Computed values

Q: What does PBEsol ΔSCF on r2SCAN+rVV10 geometries give for an O atom (in C5H7O2; bonded to C, and to C of the surface) of reacted acetylacetone (enol) (split into C5H7O2 (on C) and H (on C)) on clean diamond(100) in the symmetric-dimer (2×1) structure (surface coverage 0.99 nm⁻²) (remark: other products may be lower)?
A: The core-level O 1s binding energy (from the vacuum level of the adsorbate-free surface, calibrated to one measured line) is 538.01 eV.

Task: estimate the RPBE on rescaled r2SCAN geometries result for a freestanding 1.19-nm-thick (111)-oriented thin film of Ag [Fm-3m, no. 225] (5 atomic planes, ordered array of 6.9 Cl adatoms per nm² on the upper surface) (remark: this method missed its lab check on elements' work functions).
Answer: work function (mean of the top and bottom faces) 5.09 eV

Q: What does DFT-r2SCAN give for an H at an O vacancy site in amorphous Sn Zn oxide with Sn and Zn in the atomic ratio 2:1 (Fermi level at E<sub>c</sub>, μ referenced to ½E[O<sub>2</sub>] and ½E[H<sub>2</sub>]) (remark: a learned potential made the glass; not checked against measurements; some of its traps are shallow in r2SCAN, and may ionise in a larger cell; at some sites another trap is over 1 eV lower)?
A: The standard deviation over sites of the formation energy (charge -1) is 0.81 eV.

Q: What does DD-r2SCAN + one-dimensional multiphonon theory with HSE06 coupling give for an Ir atom occupying a Ti lattice site (IrTi) in rutile (TiO<sub>2</sub>) (overall spin moment 2 μB when the defect charge is +1, 1 μB when it is 0) (remark: depends on the cell's size; other routes probably dominate; depends on where the coupling is taken; such values missed their lab check badly, and real capture can be far faster)?
A: The direct multiphonon capture cross-section at 300 K (electron capture at charge +1) is 1.5e-21 cm².

Task: estimate the ωB97X-D3(BJ) result for the complex between the products InCl<sub>3</sub> and HF of the gas-phase InCl<sub>2</sub>F + HCl protolysis (in the singlet electronic state).
Answer: entropy at 298 K and 1 bar relative to the separated reactants -125.9 J/(mol K) and total Hirshfeld charge on the first reactant's atoms 0.02 e

Task: estimate the transition-state theory on PBEsol with r2SCAN+rVV10's prefactor result for a single Re adatom at a B step (with a triangular microfacet) of Re(0001) (remark: the same calculation in r2SCAN+rVV10 missed its lab check on barriers; the prefactor is assumed, and may be tenfold off).
Answer: rate per path of descending the step by exchange (25 °C) 0.33 s⁻¹, rate per path of descending the step by exchange (100 °C) 130 s⁻¹, rate per path of descending the step by exchange (250 °C) 110000 s⁻¹ and rate per path of descending the step by exchange (400 °C) 4.8e+06 s⁻¹

Q: What does r2SCAN+rVV10 give for a free-standing ZrO<sub>2</sub> slab (parent phase: polar orthorhombic Pca21, orientation: (001), cation layers: 6) (polar axis [001], 1×2 slab with 2 OH⁻ added to the positively poled face and 2 H⁺ to the negatively poled face, 1 Zr replaced by Ca and 1 O removed per 53 Å² cell, Ca in the outermost cation layer of the positively poled face) (remark: not checked against measurements; the doped film is only metastable; sensitive to the arrangement of H)?
A: The change on doping in the vacuum-level step (polarization's positive face minus polarization's negative face) is 0.84 eV.

Task: estimate the LAK on r2SCAN geometries result for an O atom (bonded to 4 In; 3.88 Å from the defect) at interstitial H (charge +1; as a hydroxyl; nearest metals In at 2.6 Å, In at 2.6 Å, In at 2.7 Å, In at 2.7 Å and In at 2.8 Å) in amorphous oxide with a metal composition of In:Ga:Zn = 5:1:3 (remark: such values missed their lab check; a learned potential made the glass; the sign means little, as η is near 1).
Answer: quadrupole coupling C_Q of ¹⁷O -0.95 MHz

Task: estimate the r2SCAN on HSE06 geometries result for the N-Sn pair (NO–SnHf) in monoclinic HfO<sub>2</sub> (charge +2, spin 1/2, on the O site with 3 Hf at a mean 2.08 Å, about C1 symmetry, nucleus: Hf with 7 O at 2.05 to 2.26 Å, 3.06 Å from the atom with the most spin) (remark: the isotropic part lacks core polarization).
Answer: isotropic ¹⁷⁷Hf hyperfine coupling a 17.5 MHz and axial ¹⁷⁷Hf hyperfine coupling b (A∥ = a + 2b) 1.46 MHz

Q: What does RPBE on r2SCAN geometries give for a Sn atom occupying a Si lattice site (SnSi) in iridium silicide IrSi [Pnma, no. 62] (element-rich limits at μ<sub>i</sub> = μ<sub>i</sub>(pure element) or where a vacancy formation energy reaches zero, other compounds neglected) (remark: not checked against measurements)?
A: The solution energy (Ir-rich, Sn from bulk Sn) is 0.10 eV and the solution energy (Si-rich, Sn from bulk Sn) is 1.43 eV.

Task: estimate the rev-vdW-DF2//r2SCAN+rVV10 result for the reaction GaCl3(g) → GaCl2* + Cl* (dissociative adsorption; GaCl2 goes to the As atom and Cl to the Al atom) at two bonded surface atoms (bare Al and bare As) on clean AlAs(110) (1.36 nm² cell) (remark: r2SCAN+rVV10 missed its lab check on barriers; other bonds change too; the saddle may be that of another motion).
Answer: reverse barrier 0.21 eV

Q: What does r2SCAN on HSE06 geometries give for the Ta-vacancy pair (TaZr–VO) in monoclinic ZrO<sub>2</sub> (charge 0, spin 1/2, on the O site with 4 Zr at a mean 2.21 Å, about C1 symmetry, nucleus: Zr with 7 O at 2.05 to 2.27 Å, 3.42 Å from the atom with the most spin) (remark: hardly checked against measurements for such a metal; the isotropic part is numerically unsure by about 3 MHz; the isotropic part lacks core polarization; in a test radical the isotropic part was over 25% off the all-electron value)?
A: The isotropic ⁹¹Zr hyperfine coupling a is -5.90 MHz.

Q: What does binary-encounter-Bethe (BEB) theory on G0W0 levels//ωB97X-D3(BJ) give for gaseous SiMe2(NMe2) (name: (dimethylamido)dimethylsilicon) (remark: not checked against measurements)?
A: The electron energy at the peak of the ionization cross section is 69 eV.

Q: What does r2SCAN+rVV10 give for one CH4 molecule in vitreous GeS<sub>2</sub> (most stable location in one simulation box, center-to-nearest-atom distance in undisturbed glass: 2.98 Å, shortest contact: H···S 2.77 Å) (remark: not checked against measurements; a learned potential made the glass)?
A: The solution energy (from the free gas, negative if bound) is -0.13 eV and the zero-point correction to the solution energy is 0.05 eV.

Q: What does HSE06 on r2SCAN geometries give for an O atom (bonded to 2 Ga and 1 Zn; 2.78 Å from the defect) at an O vacancy holding two H (charge 0; as two H on metals; the missing O was bonded to 2 Ga and 1 Zn; nearest metals Ga at 2.0 Å, Zn at 2.0 Å, Ga at 2.3 Å, Ga at 3.2 Å and Ga at 3.2 Å) in amorphous Ga-Zn oxide (Ga:Zn = 2:1) (remark: such values missed their lab check; a learned potential made the glass)?
A: The quadrupole coupling C_Q of ¹⁷O is 4.95 MHz.

Task: estimate the PW6B95-D3(BJ)//ωB97X-D3(BJ) result for the gas-phase protolysis Sc(Me-amd)3 + HI → Sc(Me-amd)2I + HMe-amd (HMe-amd: N,N'-dimethylacetamidine, Me-amd: N,N'-dimethylacetamidinate) (remark: the same calculation in ωB97M-V missed its lab check on transition metals' reaction enthalpies).
Answer: reaction enthalpy at 298 K -47.0 kJ/mol

Q: What does DFT-r2SCAN give for an extra Mo atom in amorphous Ta3N5 (charge 0, mean over cells' lowest sites) (remark: not checked against measurements; a learned potential made the glass; charge or spin leaves the guest in some cells)?
A: The solution energy (against bulk Mo) is -0.31 eV and the solution energy (against a free Mo atom) is -5.93 eV.

Q: What does rev-vdW-DF2 give for HCOOH* → HCO* + OH* on N(CH<sub>3</sub>)<sub>2</sub>/Mo(110) (N(CH<sub>3</sub>)<sub>2</sub> precoverage = 4.5 nm⁻²) (1.12 nm² surface supercell) (remark: not checked against measurements; the layer rearranges into a higher form than its reference, and a lower one may exist)?
A: The reaction energy (each species adsorbed separately) is -1.40 eV.

Task: estimate the PBE0-D3(BJ)//ωB97X-D3(BJ) result for gas-phase ligand exchange between Pt(CH<sub>2</sub>CHCH<sub>2</sub>)<sub>2</sub> and GeH<sub>4</sub> to form PtH(CH<sub>2</sub>CHCH<sub>2</sub>) and GeH<sub>3</sub>CH<sub>2</sub>CHCH<sub>2</sub> (remark: not checked against measurements).
Answer: transition-state enthalpy at 298 K (relative to the separated reactants, singlet path, step 2 of 2) 70.1 kJ/mol

Q: What does rev-vdW-DF2 give for the elementary step Si<sub>3</sub>H<sub>8</sub>(ads) + I(ads) → SiH<sub>3</sub>SiH<sub>2</sub>SiH<sub>2</sub>(ads) + HI(ads) on Si-terminated Mo<sub>3</sub>Si(110) at a precoverage of 5.9 I nm⁻² (1.35 nm² surface supercell) (remark: this method missed its lab check on clean surfaces' barriers; the layer rearranges into a higher form than its reference, and a lower one may exist; it binds differently on the clean surface)?
A: The energy of the transition state less that on the clean surface, both relative to the gas is 3.79 eV.

Q: What does RPBE-D3//r2SCAN+rVV10 give for SiH3(NMe2) adsorbed on bare Si(111), with adatoms and rest atoms (2×2) (coverage 0.65 per nm², reacted: split into SiH3 (on Si) and C2H6N (on Si), 1 Si-N bond opened) (remark: the same calculation in r2SCAN+rVV10 missed its lab check; other products may be lower)?
A: The reactive adsorption energy from the gas (negative if exothermic) is -1.81 eV.

Q: What does DD-PBE0 on r2SCAN geometries give for an extra Ag atom in amorphous In2O3 (charge +1, Fermi level at mid-gap, mean over cells' lowest sites) (remark: not checked against measurements; a learned potential made the glass)?
A: The solution energy (against a free Ag atom) is -2.11 eV.

Q: What does DFT-PBEsol give for a single phosphorus atom on the (110) face of rhodium (remark: not checked against measurements)?
A: The adsorption energy from the free atom (negative if bound) is -6.633 eV.

Task: estimate the DFT-PBEsol result for Re3 cluster on Al(111) (lowest-energy structure found, unreacted with the surface) (remark: the same calculation in r2SCAN+rVV10 missed its lab check; rests on an intact structure that is metastable against reacting with the surface).
Answer: binding energy per atom against isolated adatoms (positive if bound) 1.18 eV, energy to detach one atom as an isolated adatom 1.74 eV, energy per atom relative to the bulk metal 2.52 eV and binding energy per atom against free atoms (positive if bound) 6.27 eV

Q: What does r2SCAN+rVV10 give for the etch step (*O)2Si(OH)2 + H2O(g) + H2O(g) → (*O)Si(OH)3 + *OH + H2O(g) (H2O breaking the Si-O back bond, with a second H2O as the proton's relay; once the site has reacted with 1 H2O) on α-quartz SiO<sub>2</sub> (10-10) slab, vicinal silanol coverage 7.6 nm⁻² (1.31 nm² supercell)?
A: The Si-O distance at the transition state (a bond that the reaction forms) is 1.74 Å, the O-H distance at the transition state (a bond that the reaction forms, shorter of two) is 1.07 Å, the O-H distance at the transition state (a bond that the reaction forms, longer of two) is 1.46 Å, the O-H distance at the transition state (a bond that the reaction breaks, shorter of two) is 1.07 Å, the O-H distance at the transition state (a bond that the reaction breaks, longer of two) is 1.42 Å and the Si-O distance at the transition state (a bond that the reaction breaks) is 1.84 Å.

Task: estimate the TASK result for Ga_i near the a-HfO<sub>2</sub>/a-InGaZn<sub>4</sub>O<sub>7</sub> interface (4.0 Å into the amorphous InGaZn4O7 from interface 2, bonded to 5 O at charge +3) (remark: one site in one model; shallow levels aren't counted; includes a wider rearrangement of the stack).
Answer: stable charge across the gap of amorphous InGaZn4O7 3 e

Task: estimate the ωB97M-V//r2SCAN+rVV10 result for the reaction Mn(CH3COO)2* → Mn vacancy + Mn(CH3COO)2(g) at a top Mn atom (originally bonded to 5 Cl) on MnCl2(10-14) (1.58 nm² cell) (remark: not checked against measurements).
Answer: desorption energy of the etch product 3.18 eV

Task: estimate the LAK on r2SCAN geometries result for an O atom (bonded to 2 In and 2 Zn; 2.72 Å from the defect) at an O vacancy holding one H (charge +1; as H on metal; the missing O was bonded to 2 In and 2 Zn; nearest metals Zn at 1.9 Å, In at 2.2 Å, In at 2.3 Å, Zn at 2.7 Å and In at 3.8 Å) in amorphous In-Zn oxide (In:Zn = 5:1) (remark: such values missed their lab check; a learned potential made the glass; the sign means little, as η is near 1).
Answer: quadrupole coupling C_Q of ¹⁷O 1.00 MHz

Q: What does ωB97M-V//ωB97X-D3(BJ) give for the gas-phase protolysis IrF6 + H2O2 → Ir(OOH)F5 + HF (remark: this method missed its lab check on transition metals' reaction enthalpies; spin-contaminated; strong spin-orbit coupling is left out)?
A: The reaction enthalpy at 298 K is -99.8 kJ/mol, the Gibbs energy of reaction at 100 °C and 1 bar is -96.5 kJ/mol, the Gibbs energy of reaction at 200 °C and 1 bar is -95.6 kJ/mol, the Gibbs energy of reaction at 300 °C and 1 bar is -94.8 kJ/mol and the Gibbs energy of reaction at 400 °C and 1 bar is -94.1 kJ/mol.

Task: estimate the DFT-r2SCAN result for the S-vacancy pair (SN–VN) in aluminum nitride AlN (charge state -2) (remark: such values missed their lab check, which had only other elements).
Answer: initial-state Al 2p binding-energy shift from the perfect crystal (one atom 3.6 Å from the defect's centre) -0.41 eV

Q: What does DFT-PBEsol give for the band of the C-C stretch of CH3 bonded to C (mixed with the rock of CH3 bonded to C; the higher in wavenumber of 2 such; one mode per cell) at the reacting site before the step O-AlMe(OiPr)* + H2O → O-Al(OH)(OiPr)* + CH4 (earlier: AlMe2(OiPr) monomer binds at O-H and loses Me as CH4) on amorphous InGaZnO4 with 6.9 OH per nm² (1.2 nm² cell) (remark: not checked against measurements; one small patch, and a learned potential made the glass)?
A: The infrared intensity (per cell, field normal to the surface) is 0.6 km/mol.

Q: What does r2SCAN on r2SCAN+rVV10 geometries give for a C atom (bonded to F, and to 2 Si and 2 Ti of the surface) of intact adsorbed CF on bare C54-TiSi2(001) (coverage 0.64 per nm²) (remark: the thin slab distorts; the surface is metastable, as it has a lower form; at best metastable, as a reacted form is lower)?
A: The Bader charge of C (ground state) is -1.29 e, the Bader charge of C (with the core hole, counting its charge) is -1.28 e and the adsorbate's gain of Bader electrons with the core hole (which overstates the charge transfer) is 0.72.